Computed values

r2SCAN+rVV10 predicts that Fm-3m Pt(111) on R-3m RbLaO2(10-14), fit 3 has a shortest distance across the interface of 2.02 Å and a potential step due to the interface dipole of 2.92 eV.